Simulation summary

MgO (space group Fm-3m, #225), gallium substituting for magnesium paired with lithium substituting for magnesium, charge -1, spin 1/2, about C2v symmetry, nucleus: Mg with 6 O at 2.07 to 2.14 Å, 4.09 Å from the atom with the most spin, mean of 2 alike by PBEsol on HSE06 geometries (remark: this charge is never the stable one; the isotropic part lacks core polarization) => A_iso(²⁵Mg) -8.44 MHz, ²⁵Mg axial hyperfine parameter b (A∥ = a + 2b) -0.25 MHz